{"compound": "Sb2Te3", "system": "Te recoil, tetradymite structure, PKA bonded to 3 Sb, 140-atom supercell at 0 K, r2SCAN+rVV10 lattice, recoil along [0.93 -1 0.07 0.06], 19° from the nearest bond direction, impact parameter 1.0 Å with the Sb atom 2.8 Å ahead, single trajectory at 18.8 eV recoil energy", "method": "PBEsol on r2SCAN geometries", "remark": "not checked against measurements", "stored energy of the relaxed damage [eV]": 2.86}